Simulation summary

We ran PBE+U on rhombohedral AgMn$_3$NbO$_6$ (R$\bar{3}$c) and found that its net spin moment is 0.0 Bohr magnetons per atom.